| Compound | Space group | Functional | Density of states within about 0.4 eV of the Fermi energy [states/eV per atom] |
|---|---|---|---|
| Ag3AsO4 (trisilver arsenate) | P-43n | v2-sregTM | 0.302 |